V_O–F complex near the a-HfO$_2$/a-SiO$_2$ interface (2.7 Å into the amorphous HfO2 from interface 1) was studied in TASK (remark: one site in one model; the glass itself may hold the carrier; includes a wider rearrangement of the stack; the same calculation in HSE06 missed its lab check), where its transition level above valence band of amorphous HfO2 (+1/-1) equals 4.64 eV.
the elementary step Zn(C$_2$H$_5$)$_2$F* + * → Zn(C$_2$H$_5$)$_2$* + F* on W(110) was studied in RPBE//rev-vdW-DF2 (remark: an adsorbate has partly split; further bonds break past the saddle; the top lies below the separated reactants or products), where its activation barrier from the adsorbed reactant equals -0.01 eV.
Within DFT-PBEsol, monoclinic (P21/c) ZrO2 with N on 3.12% of the anion sites and H on 3.12% of the anion sites (stress-free, Zr32O60N2H2 cell) (remark: not checked against measurements) is found to have an energy relative to the polar Pca21 phase of -63.0 meV per formula unit.
Within DFT-PBEsol, the band of the bend of OH bonded to Hf and two Zr (the higher in wavenumber of 2 such; one mode per cell) at the reacting site before the step O-HfCl3* + H2O → O-HfCl2(OH)* + HCl (earlier: HfCl4 binds at O-H and loses Cl as HCl) on hydroxylated m-ZrO$_2$($\bar{1}$11) with 4.5 bridging OH/nm² (1.3 nm² cell) (remark: such values missed their lab check in r2SCAN+rVV10) is found to have a harmonic wavenumber of 838 cm-1.
Within TASK on r²SCAN+rVV10 geometries, a capacitor at V = 0 (film: wurtzite Al$_{0.67}$Sc$_{0.33}$N (0001), both electrodes: TiN (111) with Ti termination) (8 cation planes thick, ordered alloy with zigzag chains of the rarer cation, rock-salt TiN strained to fit the film, single domain, with 1/3 O added for each outermost cation at its top interface, at the top electrode) (remark: the same calculation in r2SCAN+rVV10 missed its lab check; the electrode is strained by up to 5.6%; an interface reacted; sensitive to spin; carriers spilled into the film in r2SCAN+rVV10, so barriers and fields reflect a pinned band edge, not the interface; includes any change in the interface's bonding) is found to have a change in the electron barrier on polarization switching (pointing away from the electrode minus toward it) of -2.01 eV.
Within DFT (r2SCAN), a Zn atom (bonded to 4 O; to 5 O without the defect; 2.28 Å from the defect) at an O vacancy (charge +2; the missing O was bonded to 2 Ga and 2 Zn; nearest metals Ga at 1.9 Å, Zn at 2.2 Å, Zn at 2.3 Å, Ga at 3.3 Å and Zn at 3.6 Å) in amorphous oxide of Ga and Zn in the atomic ratio 1:1 (remark: such values missed their lab check; a learned potential made the glass; includes a lasting rearrangement of the glass) is found to have a quadrupole coupling C_Q of ⁶⁷Zn of 18.3 MHz and a field-gradient asymmetry η of 0.70.
Substitutional sulfur adjacent to substitutional sulfur (S$_{C}$–S$_{C}$) in diamond (carbon) (charge -1, spin 1/2, about Cs symmetry, nucleus: S with 6 C at 1.66 to 2.10 Å and 1 S at 2.35 Å, part of the defect and with the most spin) was studied in hybrid DFT (HSE06) (remark: the isotropic part lacks core polarization), where its principal ³³S hyperfine value (smallest in size) equals 222 MHz, its principal ³³S hyperfine value (middle in size) equals 223 MHz and its principal ³³S hyperfine value (largest in size) equals 307 MHz.
Within B3LYP-D4/C-PCM, the aqueous cleavage of the Ge-Si bond of GeH2-Si on an edge of a ten-atom cage cut from silicon and capped with H, as on a (100) face, with Si elsewhere (a cluster model of SiGe) by water (3 further explicit waters, in pure water, direct path with no adduct) (remark: this method missed its lab check; rough, as its top isn't a saddle; ωB97M-V's barriers for Ge and SiGe are far above those from measured etch rates) is found to have a Gibbs energy rise at 25 °C (between the two points that set ωB97M-V's barrier) of 192.1 kJ/mol.
Within hybrid DFT (HSE06), gallium-site iron adjacent to gallium-site germanium (Fe$_{Ga}$–Ge$_{Ga}$) in gallium nitride (GaN) (in its lowest form at each charge) (remark: its two charges lie on unlike sites or axes; not checked against measurements) is found to have a transition level above valence band (+1/0) of 2.20 eV, a pressure coefficient of the transition level's height above the valence band (+1/0) of 9 meV/GPa and a pressure coefficient of the transition level's depth below the conduction band (+1/0) of 29 meV/GPa.
Within HSE06 on r²SCAN geometries, an In atom (bonded to 5 O; 3.30 Å from the defect) at an O vacancy holding two H (charge +2; as one H on metal and a hydroxyl; the missing O was bonded to 1 In and 2 Zn; nearest metals Zn at 1.7 Å, In at 2.1 Å, Zn at 2.5 Å, In at 3.4 Å and In at 3.5 Å) in amorphous oxide of In and Zn in the atomic ratio 2:1 (remark: such values missed their lab check, which had only other elements; a learned potential made the glass) is found to have a quadrupole coupling C_Q of ¹¹⁵In of 191 MHz.
the dissociation of adsorbed CH$_3$CH(CH$_3$)OH into adsorbed CH$_3$CH(CH$_3$)O and H on Br-precovered Mo(110) (5.3 Br atoms per nm²) (1.12 nm² cell) was studied in harmonic transition-state theory on optB88-vdW//rev-vdW-DF2 (remark: the same calculation in rev-vdW-DF2 missed its lab check on clean surfaces' barriers; any barrier to entering the layer is left out; may be too fast, as any rise to the separated fragments isn't counted), where its log10 of the reaction probability per collision from the gas (300 °C, if the layer doesn't block it) equals -0.2.
Within PBEsol ΔSCF on r²SCAN geometries, a C atom (bonded to 5 Ti at 2.00 to 2.17 Å; 2.1 Å from the defect's centre; 2.0 Å into the electrode from the electrode's outer plane) at a Ti vacancy (4.1 Å into the electrode from the electrode's outer plane) in a stack of monoclinic HfO2(001) between Ti3AlC(001) electrodes (remark: atoms' shifts narrowly missed their lab check; one small model of the interface; the stack's own moments are left out) is found to have a core-level C 1s binding energy (from the Fermi level, calibrated to one measured line) of 281.99 eV, a core-level C 1s binding-energy shift (relative to the mean line inside the electrode without the defect) of -0.36 eV, an initial-state part of the C 1s shift (relative to the mean line inside the electrode without the defect) of -0.21 eV and a final-state (screening) part of the C 1s shift (relative to the mean line inside the electrode without the defect) of -0.15 eV.
a Ga vacancy near the interface of a SiO$_2$ layer on a GaN(1$\bar{1}$00) substrate (6.3 Å into the GaN from interface 1, at a site bonded to 4 N) was studied in TASK (remark: one site in one model; a broken-symmetry spin state; the same calculation in HSE06 missed its lab check), where its effective correlation energy U (charge 0) equals 0.86 eV.
An O atom (bonded to 4 In at 2.12 to 2.38 Å) (the lower in coupling of 2 such) in amorphous oxide of In and Zn in the atomic ratio 5:1 (defect-free, quenched sample 7) was studied in r²SCAN with semicore states (remark: such values missed their lab check; a learned potential made the glass), where its quadrupole coupling C_Q of ¹⁷O equals -2.56 MHz.
gaseous MnCp(CO)2(CNMe) (name: dicarbonyl(cyclopentadienyl)(methyl isocyanide)manganese) was studied in ωB97M-V//ωB97X-D3(BJ) (remark: not checked against measurements; the ion is at best metastable; a dipole-bound anion wouldn't show in this basis), where its adiabatic electron affinity equals -0.23 eV.
Within r²SCAN molecular dynamics, one impact of a neutral 5 eV H atom on initially clean buckled-dimer Si(100)-p(2×2) with 10.2 Cl atoms added per nm² (incident along the normal, aimed at a point 0.1 Å from the highest Si atom, on a line that passes 1.85 Å from Cl 1.0 Å above the top and 0.10 Å from Si at the top, slab at 0 K, depths below the host's highest atom, negative above it) (remark: one trajectory, not a mean) is found to have a distance from the projectile to its nearest atom (at 13.1 fs) of 1.98 Å, a distance from the projectile to its nearest atom (at 15.3 fs) of 2.44 Å and a distance from the projectile to its nearest atom (at 17.5 fs) of 2.90 Å.
Within harmonic transition-state theory on rev-vdW-DF2, the elementary step AlHF$_2$* + * → AlHF* + F* on Ir(111) (remark: this method missed its lab check on barriers; no saddle was found on the path) is found to have a log10 of the reaction probability per collision from the gas (300 °C) of 0.0.
Within DFT (r2SCAN), silicon-site arsenic adjacent to silicon-site titanium (As$_{Si}$–Ti$_{Si}$) in 4H-silicon carbide (P6$_3$mc) (in its lowest form at each charge) (remark: not checked against measurements) is found to have a relaxation volume (charge 0) of 9.1 Å³, a slope of the formation energy with tensile biaxial strain in the (001) plane (charge 0) of -276 meV/%, a slope of the formation energy with tensile strain under uniaxial stress along [100] (charge 0, minimum over orientations) of -126 meV/% and a slope of the formation energy with tensile strain under uniaxial stress along [100] (charge 0, maximum over orientations) of -103 meV/%.
Within RPBE on rescaled PBEsol geometries, the In solute atom at the (111) surface of aluminum (Al) (Fm$\bar{3}$m) (unreconstructed, with the B step (close-packed, with a triangular microfacet), on the vicinal (332) surface with terraces 13.1 Å wide, one In per 8.5 Å of step) (remark: the same calculation in r2SCAN+rVV10 missed its lab check) is found to have a binding energy to the step (from its best terrace site to its best step site, positive if it gathers at steps) of 0.31 eV, a change in the step energy per length (on moving the In from the terrace to the step) of -36 meV/Å, a log10 of the ratio of its best step site's occupancy to its best terrace site's (dilute Boltzmann estimate at 25 °C) of 5.2, a log10 of the ratio of its best step site's occupancy to its best terrace site's (dilute Boltzmann estimate at 200 °C) of 3.3 and a log10 of the ratio of its best step site's occupancy to its best terrace site's (dilute Boltzmann estimate at 400 °C) of 2.3.
A Zn atom (bonded to 4 O at 1.90 to 2.09 Å) (the higher in coupling of 2 such) in amorphous oxide of Ga and Zn in the atomic ratio 1:5 (defect-free, quenched sample 5) was studied in LAK on r²SCAN geometries (remark: such values missed their lab check; a learned potential made the glass), where its quadrupole coupling C_Q of ⁶⁷Zn equals -18.3 MHz.
Within r²SCAN+rVV10 with spin–orbit coupling, the in-layer Pt interstitial defect in free-standing ML 2H-MoTe$_2$ (remark: such values missed their lab check) is found to have a transition level above valence band (+2/+1) of -0.55 eV, a transition level below conduction band (+2/+1) of 1.59 eV, a transition level relative to the vacuum level (+2/+1) of -5.49 eV, a transition level above valence band (+1/0) of 0.11 eV, a transition level below conduction band (+1/0) of 0.93 eV and a transition level relative to the vacuum level (+1/0) of -4.84 eV.
Within r²SCAN molecular dynamics, one impact of a neutral 15 eV Ar atom on a-Si$_3$N$_4$ with F and NH (rearranged structure) (incident along the normal, aimed at a point 0.1 Å from the highest Si atom, on a line that passes 0.69 Å from F 0.6 Å above the top and 0.10 Å from Si 0.8 Å below the top, slab at 0 K) (remark: not checked against measurements; one trajectory, not a mean; a learned potential made the glass) is found to have a number of the slab's bonds left broken of 0.00.
a free-standing HfO$_2$ slab (parent phase: tetragonal P42/nmc, orientation: (001), cation layers: 2) (indexed on a 3.6 × 3.6 × 5.2 Å cell, with 2 H2O taken up on each face per 25 Å² cell) was studied in LDA on r²SCAN+rVV10 geometries (remark: the same calculation in r2SCAN+rVV10 missed its lab check; it may have no barrier to the lower form; only metastable), where its surface energy (mean of both faces, relative to the crystal and free H2O at 0 K) equals -0.49 J/m².
The reaction Al-O + NH3 → Al-NH2 + H-O of one molecule with one Al-O bond in amorphous Al3O3N (at one 1.86 Å bond picked as typical, with the attacked Al bonded to 5 O and 1 N, and the leaving O to 3 Al at angles of 129° and 140° to the bond) was studied in r²SCAN+rVV10 (remark: barely checked against measurements; a learned potential made the glass; other bonds change too; probably about 0.2 eV too low, to judge by coupled cluster on molecules; the search is unsure in glasses with a metal), where its activation barrier (from the molecule's lowest state beside the bond) equals 1.26 eV.
Within DFT-PBEsol, the band of the rock of CH3 bonded to N (mixed with the rock of CH3 bonded to C; rock of CH2 bonded to C and N; the higher in wavenumber of 2 such; one mode per cell) at the reacting site after the step (O)2Hf(NEtMe)2* + H2O → (O)2Hf(NEtMe)(OH)* + HNEtMe (earlier: Hf(NEtMe)4 binds at O-H and loses NEtMe as HNEtMe, then the grafted group loses NEtMe as HNEtMe to another O-H) on SiO$_2$ (amorphous, surface OH: 4.1 nm⁻²) (1.5 nm² cell) (remark: not checked against measurements; one small patch, and a learned potential made the glass; the product may have lower forms; rough, from few k-points) is found to have an infrared intensity (per cell, summed over both in-plane directions) of 21 km/mol.
Within r²SCAN+rVV10, antipolar orthorhombic (Pbca) ZrO$_2$ co-doped with 6.25 cat.% Y and 3.12 cat.% W (stress-free, one quasi-random Zr29Y2WO64 cell) is found to have a volume per cation site of 33.84 Å³.
Within transition-state theory with Eckart tunneling on ωB97M-V//ωB97X-D3(BJ), the gas-phase protolysis GeH2(OH)2 + H2O → GeH(OH)3 + H2 (remark: this method missed its lab check on rates) is found to have a log10 of the reaction probability per collision (100 °C, high-pressure limit) of -25.0, a log10 of the reaction probability per collision (200 °C, high-pressure limit) of -20.8, a log10 of the reaction probability per collision (300 °C, high-pressure limit) of -18.0 and a log10 of the reaction probability per collision (400 °C, high-pressure limit) of -16.0.
Ti(cyclo[CCHCHCHCH])Cp adsorbed on Si/Ti-terminated C54-TiSi2(131) (axes a < b < c) was studied in optB88-vdW//rev-vdW-DF2 (remark: the same calculation in rev-vdW-DF2 missed its lab check; an adsorbate's ring lies on the surface, and has nearly left its metal), where its formation energy (against Ti(s), CH4(g) and H2(g)) equals 7.60 eV.
[WO$_3$(C$_9$H$_6$NO)(OH)]²⁻ in aqueous solution (octahedral, singlet, ligand bound by 1 phenolic O and 1 ring N; ligand, in any protonation state: 8-hydroxyquinolinate) was studied in B3LYP-D4/C-PCM with 12 explicit outer waters, where its mean bond length from W to the ligand's phenolic O equals 2.163 Å, its mean bond length from W to the ligand's ring N equals 2.357 Å, its mean bond length from W to oxo equals 1.792 Å, its mean bond length from W to hydroxide equals 2.078 Å, its number of hydrogen bonds donated to the outer waters equals 1 and its number of hydrogen bonds accepted from the outer waters equals 8.
Within r²SCAN-D4//ωB97X-D3(BJ), the gas-phase dissociative ionization e⁻ + W(CO)5(NMe3) → W(CO)5⁺ + NMe3 + 2 e⁻ (remark: not checked against measurements) is found to have a thermochemical threshold energy at 0 K of 10.08 eV.
the gas-phase oxidative addition Rh(C2H4)2(acac) + N2H4 → Rh(C2H4)2(acac)(NH2)2 (acac: acetylacetonate) was studied in ωB97X-D3(BJ) (remark: spin-contaminated), where its activation entropy at 298 K and 1 bar (from separated reactants, singlet path) equals -164.5 J/(mol K) and its zero-point contribution to the activation enthalpy (from separated reactants, singlet path) equals -4.7 kJ/mol.
SiHCl$_3$* dissociation to SiHCl$_2$* + Cl* on the (111) face of Si-terminated CoSi$_2$ carrying 3.6 CO per nm² (1.12 nm² cell) was studied in optB88-vdW//rev-vdW-DF2 (remark: not checked against measurements), where its reaction energy (each species adsorbed separately) equals -0.31 eV.